Si(100)-p(2×2) (clean, buckled dimers), gain peak (mostly the rock of CH3 bonded to N; the lower in wavenumber of 2 such) in the infrared difference spectrum (after less before, reacting groups only, field normal to the surface, 20 cm-1 line width) of the step SiMe3(NMe2) → SiMe3* + NMe2*, 1.2 nm² cell by r2SCAN+rVV10 (remark: not checked against measurements; this method's intensities are noisy on Si and Ge, and weak ones by twofold or more; the product may have lower forms) → infrared intensity gained (per cell, as that of one line of the same height) 1.9 km/mol